DFT results

crystal & space group & system & functional & remark & result \\
\hline
orthorhombic CaZn3Te4 & Amm2, #38 & - & MACE-MPA-0 (machine-learned potential) & - & volume per atom 35.0 Å³ per atom \\
VWCO & P3m1 & - & PBE & - & mass density 9.308 g/cc; ⟨dNN⟩ 1.947 Å; lattice parameter a 2.975 Å; lattice constant c 6.116 Å; average V-site bond length (4 nearest neighbors) 1.979 Å \\
Ag6SbBi & P-6m2 & on the lattice of Na6SbBi & r2SCAN & - & computed electronic band gap 0.00 eV \\
monoclinic CeHf3Si4 & Pm, #6 & ε_[100] = -0.5%, uniaxial & SevenNet-l3i5 (machine-learned potential) & - & volume per atom 18.4 Å³ per atom \\
orthorhombic NbW3Se8 & Pmm2, #25 & ε_[100] = -1%, uniaxial & PBE+D3(BJ) & - & volume per atom 20.0 Å³ per atom \\
trigonal ordered Cd0.5Zn0.5S & P3m1, #156 & under biaxial strain of -0.5% in the (0001) plane & LDA & - & harmonic mean of the directional hole effective masses 0.398 m0; ΔE vs. the undeformed cell 0.496 meV/atom; average in-plane stress (tensile positive) -0.632 GPa \\
tetragonal In2GaP2Sb & I4mm, #107 & - & PET-MAD-S 1.6 (machine-learned potential) & without LO-TO splitting & ω_max(Γ) 296 1/cm \\
cubic K2TaPO6 & Fm-3m, #225 & - & PET-OMAD-S (machine-learned potential) & - & minimum optical phonon frequency ω_min at the Γ point (imaginary modes negative) 200.2 1/cm \\
monoclinic Cu3In2AlO6 & C2/m, #12 & under biaxial strain of +3% in the (001) plane & HSE06 & - & computed electronic band gap 1.85 eV \\
monoclinic Al8C3Sn3 & C2/m, #12 & - & PBEsol & - & formation energy from the elements 0.23 eV atom⁻¹ \\
Zn2AsBr & R3m & - & LDA & - & formation energy from the elements -0.39 eV atom⁻¹ \\
orthorhombic GaTa & Cmmm, #65 & ε_[010] = +3%, uniaxial & LDA & - & volume per atom 16.0 Å³ per atom \\